DFT results

DFT (LDA) gives cubic BaZrO3 (Pm-3m) (-3% biaxial strain in the (110) plane) a hole effective mass (harmonic mean over directions) of 1.226 m0.
DFT-r2SCAN gives AgCu7O4 (C2/m) a hole effective mass (harmonic mean over directions) of 0.651 m0.
DFT-r2SCAN gives GdAgOS (P4/nmm) a hole effective mass (harmonic mean over directions) of 0.625 m0, a G_Hill of 38.12 GPa, a Young's modulus (Voigt–Reuss–Hill average) of 99.72 GPa, a second-order elastic constant C11 of 168.8 GPa, a second-order elastic constant C12 of 67.80 GPa and a second-order elastic constant C13 of 54.32 GPa.
DFT-r2SCAN predicts that AgBGeO4 (I-4) (remark: doubtful) has a hole effective mass (harmonic mean over directions) of 3.284 m0.
DFT-r2SCAN predicts that Ba2La2Cu2Se3S3 (Pm) (biaxially strained by +3% in the (001) plane) (remark: doubtful) has a hole effective mass (harmonic mean over directions) of 2.423 m0.
BEEF-vdW gives Cs2BaZn2Te4 (C2/m) (remark: doubtful) a hole effective mass (harmonic mean over directions) of 0.753 m0.
PBEsol+SOC gives GdSH (P-6m2) a hole effective mass (harmonic mean over directions) of 0.152 m0, a highest spin moment of any atom of 6.761 Bohr magnetons and a magnitude of the largest atomic orbital magnetic moment of 0.018 Bohr magnetons.
MVS gives Tl4CdHgSi2Se8 (P-42m) a hole effective mass (harmonic mean over directions) of 0.632 m0 and a median photon energy of the optical transitions of 5.031 eV.
DFT (LDA) predicts that Rb3AlF6 (I4/mmm) (remark: doubtful) has a hole effective mass (harmonic mean over directions) of 7.109 m0.
DFT-r2SCAN gives SiO2 (P212121) (+2% biaxial strain in the (010) plane) a hole effective mass (harmonic mean over directions) of 1.750 m0.
MVS gives Sr4SeTe3 (Cmmm) (+2.4% uniaxial strain along [100]) a hole effective mass (harmonic mean over directions) of 0.460 m0.
DFT-PBEsol predicts that HfGe2Si3N8 (Pm) (remark: doubtful) has a hole effective mass (harmonic mean over directions) of 1.366 m0.
HSE06+D3(BJ) gives C7H9N (Fdd2) (remark: doubtful) a hole effective mass (harmonic mean over directions) of 7.205 m0.
DFT-r2SCAN predicts that Sr3V2O8 (R-3m) (remark: doubtful) has a hole effective mass (harmonic mean over directions) of 2.173 m0.
vdW-DF-cx predicts that BaGa2Al2O7 (R32) (remark: doubtful) has a hole effective mass (harmonic mean over directions) of 5.958 m0.
TM gives BeMgHgSe3 (Cm) (remark: doubtful) a hole effective mass (harmonic mean over directions) of 0.390 m0.
optPBE-vdW gives rhombohedral KNbO3 (R3m) ([11-20]–[1-100] shear strain: +1.5%) (remark: doubtful) a hole effective mass (harmonic mean over directions) of 1.662 m0.
DFT-r2SCAN gives TlNO2 (P3_121) (remark: doubtful) a hole effective mass (harmonic mean over directions) of 1.566 m0.
DFT-r2SCAN gives BaSiO3 (P212121) (-3.6% biaxial strain in the (100) plane) a hole effective mass (harmonic mean over directions) of 6.841 m0 and a mean in-plane stress σ∥ (positive = tensile) of -4.456 GPa.
DFT-HSE06 gives HgPbS2 (P-4m2) (remark: doubtful) a hole effective mass (harmonic mean over directions) of 0.858 m0.
DFT-PBEsol predicts that GeO2 (Pbca) has a hole effective mass (harmonic mean over directions) of 3.965 m0 and a median photon energy of the optical transitions of 9.953 eV.
EV93 predicts that CaNa2I4 (C2/m) (remark: doubtful) has a hole effective mass (harmonic mean over directions) of 1.101 m0.
r2SCAN+SOC gives AgAlS2 (Pna2_1) (uniaxial strain ε = +3% along [001]) (remark: doubtful) a hole effective mass (harmonic mean over directions) of 1.195 m0.
DFT-r2SCAN gives TeO2 (Ima2) ([001]–[100] shear strain: +1.5%) a hole effective mass (harmonic mean over directions) of 1.714 m0, a total energy per atom referenced to zero strain of 0.113 meV per atom and a shear stress τ of 0.157 GPa.
rVV10 gives ruthenocene (C10H10Ru) ([100]–[001] shear strain: +4.5%) (remark: doubtful: the cell isn't fully relaxed) a hole effective mass (harmonic mean over directions) of 4.767 m0, a total energy per atom referenced to zero strain of 0.594 meV per atom and a shear stress τ of 0.450 GPa.
DFT (LDA) predicts that C6H21GaN3P (Cc) (remark: doubtful) has a hole effective mass (harmonic mean over directions) of 4.721 m0.
GLLB-SC predicts that zinc-blende GaN (uniaxial strain ε = -1.6% along [110]) has a hole effective mass (harmonic mean over directions) of 0.440 m0. Experimentally, unstrained GaN (phase not stated) has a hole mass of 0.6 m_e (4 K).
TASK gives Cs2PbHgCl6 (Fm-3m) (uniaxial strain ε = -3.6% along [111]) a hole effective mass (harmonic mean over directions) of 0.497 m0.
AM05 predicts that wurtzite ZnTe (P6_3mc) has a hole effective mass (harmonic mean over directions) of 0.231 m0. Experimentally, ZnTe (zincblende, F-43m) has a hole mass of 0.65 m_e (300 K).
MGGAC gives Sr2GeO2Te2 (C2/m) (under 1.5 GPa) a hole effective mass (harmonic mean over directions) of 0.417 m0.
vdW-DF predicts that LiCd2InSe4 (I-42m) (+1.5% biaxial strain in the (001) plane) has a hole effective mass (harmonic mean over directions) of 0.379 m0.
rVV10 gives C12H16CdN2S8 (C2/m) (+1.6% equibiaxial strain in (010), other strain components zero) (remark: doubtful) a hole effective mass (harmonic mean over directions) of 2.470 m0.